Computed values

With r2SCAN+rVV10, we obtain for Pr3SeS2 in P-3m1, no. 164 a shear modulus of 38 GPa and a Young's modulus of 99 GPa. With r2SCAN+U, we obtain for Y2MnFeO6 in P21/c a density of 5.65 g/cm³ and an energy above competing phases of 20 meV/atom. Calculations on the (110) surface plane of Ta3WRu in Cmcm, no. 63 with r2SCAN yield a work function of 4.1 eV. Calculations on the (11-21) surface plane of Ca3Ni2In3 in P-62m, no. 189 (slab: large) with RPBE yield an adsorption energy of H by RPBE of -0.477 eV, an adsorption energy of CO by RPBE of -0.96 eV and an adsorption energy of H less that of CO by RPBE of 0.48 eV. With HSE06, we obtain for Er2Hf2O7 in Fd-3m a volume of 13 Å³/atom. Calculations on Pb16AuTi15O48 in I4mm, no. 107 with r2SCAN yield a volume of 13 Å³/atom. With RPBE, we obtain for the (110) surface plane of B2 FeCo in Pm-3m, no. 221 an adsorption energy of H by RPBE of -0.47 eV. With r2SCAN, we obtain for Nb54O in P-4m2, no. 115 (no spin) a density of 8.49 g/cm³, a cohesive energy of 6.43 eV/atom and a states at Fermi level of 1.315 per eV per atom.